Compound; Space group; Case; Functional; Substitution energy E_sub [eV]
A15 Nb3Sn; Pm-3n; Pd substituting for Sn, 1 in 8; HSE; 0.68